second transition state in the aqueous cleavage of the Ge-Si bond of GeH(OH)2-SiH3 (a cluster model of SiGe) by F⁻ with NH4⁺, 3 further explicit waters, etchant at 1 mol/L, its parts already together, associative path; at this point: Ge-Si breaks / B3LYP-D4/C-PCM / Ge-Si distance (bond to the leaving group) 3.545 Å / magnitude of the imaginary frequency 84 cm-1
the second transition state in the aqueous oxidation of the Ge-Si bond of GeH3-SiH3 (a cluster model of SiGe) by H2O2 with HF, 3 further explicit waters, etchant at 1 mol/L, its parts already together, multistep oxidation; at this point: Ge-O forms, Ge-Si breaks, O-O breaks and 2 H transfers / B3LYP-D4/C-PCM / Ge-Si distance (bond to the leaving group) 2.496 Å / magnitude of the imaginary frequency 528 cm-1 / Ge-O distance (forming bond) 2.653 Å / angle between the forming bond and the bond to the leaving group 41 degrees
second intermediate in the aqueous oxidation of the Ge-Si bond of Ge(OH)-Si at a corner of a ten-atom cage cut from silicon and capped with H, as on a (111) face, with Si elsewhere (a cluster model of SiGe) by H2O2, 3 further explicit waters, etchant at 1 mol/L, multistep oxidation; at this point: with the bond broken and nothing in its place / B3LYP-D4/C-PCM / Ge-Si distance (bond to the leaving group) 4.742 Å
the intermediate in the aqueous cleavage of the Ge-Si bond of GeH(OH)2-SiH3 (a cluster model of SiGe) by acid hydrolysis with H3O⁺, 3 further explicit waters, etchant at 1 mol/L, dissociative path; at this point: with the bond broken and nothing in its place / B3LYP-D4/C-PCM / Ge-Si distance (bond to the leaving group) 3.282 Å
Ge(SiH3)(OH)2-SiH3 SiGe cluster at the second transition state of aqueous H2O2 oxidation of its Ge-Si bond, no further explicit waters, etchant at 1 mol/L, multistep oxidation; at this point: Si-O forms and Ge-O breaks / B3LYP-D4/C-PCM / Ge-Si distance (bond to the leaving group) 2.382 Å / magnitude of the imaginary frequency 99 cm-1
second transition state in the aqueous cleavage of the Ge-Si bond of Ge(OH)3-SiH3 (a cluster model of SiGe) by F⁻ with NH4⁺, 3 further explicit waters, etchant at 1 mol/L, its parts already together, associative path; at this point: Ge-Si breaks and H transfer / B3LYP-D4/C-PCM / Ge-Si distance (bond to the leaving group) 3.524 Å / magnitude of the imaginary frequency 76 cm-1
first intermediate in the aqueous oxidation of the Ge-Si bond of Ge(SiH3)2(OH)-SiH3 (a cluster model of SiGe) by H2O2 with HCl, 3 further explicit waters, etchant at 1 mol/L, its parts already together, multistep oxidation; at this point: with the bond whole / B3LYP-D4/C-PCM / Ge-Si distance (bond to the leaving group) 2.395 Å
fifth transition state in the aqueous oxidation of the Ge-Si bond of Ge(OH)3-SiH3 (a cluster model of SiGe) by H2O2 with F⁻, 3 further explicit waters, etchant at 1 mol/L, its parts already together, multistep oxidation; at this point: Ge-O forms, O-O breaks and H transfer / B3LYP-D4/C-PCM / Ge-Si distance (bond to the leaving group) 4.776 Å / magnitude of the imaginary frequency 460 cm-1 / Ge-O distance (forming bond) 2.313 Å / angle between the forming bond and the bond to the leaving group 15 degrees